DFT results

MACE-MPA-0 (machine-learned potential) gives monoclinic RbIBr in C2/m an enthalpy of formation of -1.36 eV atom⁻¹.
DFT-r2SCAN predicts that tetragonal Li6BiSb (lithium bismuth antimonide) in P4/mmm has a theoretical density of 4.290 g/cm3, a mean nearest-neighbour distance of 2.853 angstrom, a mean bond length at the Sb site for 8-fold coordination of 2.846 angstrom and a mean bond length at the Bi site for 8-fold coordination of 2.875 angstrom.